Formula  Space group  Method  Calculated bandgap [eV]
C₄H₁₅N₅O₅S  P1̄  DFT-HSE06  5.8